Simulation summary

- gaseous MgCl(OiPr)⁺, doublet, cation of: chloro(isopropoxo)magnesium: ωB97X-D3(BJ) Mg–Cl interatomic distance 2.128 Å, Mg–O interatomic distance 1.904 Å, angle subtended at Mg by Cl and O 176 deg